When Hf2SSe2Te (space group P3m1) (+1.5% uniaxial strain along [11-20], other dimensions held) is calculated with r²SCAN+D3(BJ) (remark: without LO-TO splitting), the highest-frequency Γ mode without LO–TO splitting is 291 cm-1.
When PtPdSe4 (space group P21/c) (+4.5% biaxial strain in the (001) plane, other dimensions held) is calculated with rVV10 (remark: without LO-TO splitting), the highest-frequency Γ mode without LO–TO splitting is 214 cm-1.
When cubic double perovskite Cs2InBiCl6 is calculated with PBEsol (remark: without LO-TO splitting), the highest-frequency Γ mode without LO–TO splitting is 240 cm-1.
When the gadolinium copper manganese germanide GdCuMnGe2 (space group I-4m2, tetragonal) is calculated with PBEsol (remark: without LO-TO splitting), the highest-frequency Γ mode without LO–TO splitting is 268 cm-1.
We ran PBEsol on IrCu8 intermetallic (space group I4/mmm, tetragonal) (-1.5% [110] uniaxial strain) (remark: without LO-TO splitting) and found that its highest-frequency Γ mode without LO–TO splitting is 249 cm-1.
We ran r2SCAN on the magnesium copper hafnium telluride MgCu2HfTe4 (space group I-42m, tetragonal) (biaxial ε∥ = -3%, (001) plane) (remark: without LO-TO splitting) and found that its highest-frequency Γ mode without LO–TO splitting is 262 cm-1.
When Hg3TeS2 (space group C2) (on the lattice of Cd3TeS2) is calculated with PET-OMat-S (machine-learned potential) (remark: without LO-TO splitting), the highest-frequency Γ mode without LO–TO splitting is 308 cm-1.
When WMo intermetallic (space group Cmmm, orthorhombic) is calculated with r2SCAN (remark: without LO-TO splitting), the highest-frequency Γ mode without LO–TO splitting is 251 cm-1.
We ran HSE06 on Cu3PS4 (space group P-43m, cubic) (remark: without LO-TO splitting) and found that its highest-frequency Γ mode without LO–TO splitting is 486 cm-1. Experiment gives Cu3PS4 (Pmn21) a highest zone-centre phonon of 539 cm⁻¹ (298 K, A' mode, IR and Raman).
We ran PBEsol on SiSn (space group I2_12_12_1, orthorhombic) (remark: without LO-TO splitting) and found that its highest-frequency Γ mode without LO–TO splitting is 437 cm-1.
When dolomite-type SrMgC2O6 (biaxial ε∥ = +2%, (0001) plane) is calculated with r2SCAN (remark: without LO-TO splitting), the highest-frequency Γ mode without LO–TO splitting is 1438 cm-1.
We ran PBEsol on the scandium indium aluminum nitride ScInAl2N4 (space group P-4m2, tetragonal) (under 15 GPa pressure) (remark: without LO-TO splitting) and found that its highest-frequency Γ mode without LO–TO splitting is 795 cm-1.
When Cd3Mg2SeTe4 (space group I-4m2, tetragonal) is calculated with PET-OMat-S+D3(BJ) (machine-learned potential) (remark: without LO-TO splitting), the highest-frequency Γ mode without LO–TO splitting is 276 cm-1.
We ran HSE06 on PdGa5 (space group P-62m) (remark: without LO-TO splitting) and found that its highest-frequency Γ mode without LO–TO splitting is 176 cm-1.
When CoSn2 (space group Fm-3m) (+0.5% biaxial strain in the (001) plane) is calculated with r2SCAN (remark: without LO-TO splitting), the highest-frequency Γ mode without LO–TO splitting is 182 cm-1.
We ran PBEsol on RuCo2Ag (space group P3m1) (remark: without LO-TO splitting) and found that its highest-frequency Γ mode without LO–TO splitting is 313 cm-1.
We ran HSE06 on cubic ReO3 (space group Pm-3m, cubic) (under 6 GPa pressure) (remark: without LO-TO splitting) and found that its highest-frequency Γ mode without LO–TO splitting is 761 cm-1.
When the titanium zinc indium phosphide Ti4ZnInP2 (space group P-6m2, hexagonal) is calculated with r2SCAN (remark: without LO-TO splitting), the highest-frequency Γ mode without LO–TO splitting is 422 cm-1.
When BiSbV2O8 (space group P2) is calculated with PBEsol (remark: without LO-TO splitting), the highest-frequency Γ mode without LO–TO splitting is 882 cm-1.
We ran SevenNet-l3i5 (machine-learned potential) on Ta6Cr2FeCo3 intermetallic (space group Immm, orthorhombic) (remark: without LO-TO splitting) and found that its highest-frequency Γ mode without LO–TO splitting is 200 cm-1.
We ran r2SCAN on the tin silicide SnSi3 (space group Pmmn, orthorhombic) (biaxial ε∥ = -1.5%, (010) plane) (remark: without LO-TO splitting) and found that its highest-frequency Γ mode without LO–TO splitting is 504 cm-1.
When the cesium lead bromide CsPbBr3 (space group R-3c, rhombohedral) is calculated with LDA (remark: without LO-TO splitting), the highest-frequency Γ mode without LO–TO splitting is 169 cm-1.
We ran PBEsol on AlB2P2As (space group I-4m2, tetragonal) (biaxial ε∥ = -1.5%, (100) plane) (remark: without LO-TO splitting) and found that its highest-frequency Γ mode without LO–TO splitting is 709 cm-1.
We ran HSE06 on the niobium boride Nb3B4 (space group Immm, orthorhombic) (remark: without LO-TO splitting) and found that its highest-frequency Γ mode without LO–TO splitting is 775 cm-1.
When CoPS (space group Pmn2_1, orthorhombic) is calculated with PET-OMat-S (machine-learned potential) (remark: without LO-TO splitting), the highest-frequency Γ mode without LO–TO splitting is 446 cm-1.
When the magnesium indium tin nitride MgIn2SnN4 (space group I-42m, tetragonal) is calculated with HSE06 (remark: without LO-TO splitting), the highest-frequency Γ mode without LO–TO splitting is 648 cm-1.
We ran WC on D022 NbAl3 (-1.5% [100] uniaxial strain) (remark: without LO-TO splitting) and found that its highest-frequency Γ mode without LO–TO splitting is 372 cm-1.
We ran PET-OMat-S (machine-learned potential) on WRuNi2 intermetallic (space group P4/mmm, tetragonal) (remark: without LO-TO splitting) and found that its highest-frequency Γ mode without LO–TO splitting is 244 cm-1.
When the scandium gallium aluminum nitride ScGaAl2N4 (space group Cmmm, orthorhombic) is calculated with PET-OMat-S (machine-learned potential) (remark: without LO-TO splitting), the highest-frequency Γ mode without LO–TO splitting is 725 cm-1.
We ran PET-OMAD-S (machine-learned potential) on BaRh2Zn intermetallic (space group R-3m, rhombohedral) (remark: without LO-TO splitting) and found that its highest-frequency Γ mode without LO–TO splitting is 237 cm-1.
When Sr5CaAg4Li2 intermetallic (space group C2/m, monoclinic) is calculated with PBEsol (remark: without LO-TO splitting), the highest-frequency Γ mode without LO–TO splitting is 275 cm-1.
We ran N12 on In4GaAs3Sb2 (space group R3m, rhombohedral) (under 3 GPa pressure) (remark: without LO-TO splitting) and found that its highest-frequency Γ mode without LO–TO splitting is 231 cm-1.